Calculated properties

Task: estimate the r²SCAN result for CaAg (Cmcm, #63).
Answer: modulus of rigidity (G) 15 GPa and Young's modulus (Y) 39 GPa

Q: What does r²SCAN give for Li2Pd2Be (Immm, #71)?
A: The modulus of rigidity (G) is 23 GPa and the Young's modulus (Y) is 62 GPa.

Q: What does r²SCAN+rVV10 give for BeZnSi2P4 (I-4, #82)?
A: The modulus of rigidity (G) is 67 GPa and the Young's modulus (Y) is 164 GPa.

Task: estimate the r²SCAN+rVV10 result for TlCuS (Pnma, #62).
Answer: modulus of rigidity (G) 21 GPa and Young's modulus (Y) 55 GPa